DFT results

rev-vdW-DF2 run on elementary step H2O* + F* ⟶ HF* + OH* on F-precovered Rh(111) at 11.9 F per nm², 1.01 nm² cell (remark: this method missed its lab check on clean surfaces' barriers; the barrier may be too low, as DFT didn't follow the whole path; it binds differently on the clean surface) finished: change in transition-state energy from the clean surface, with both energies relative to the gas = 1.06 eV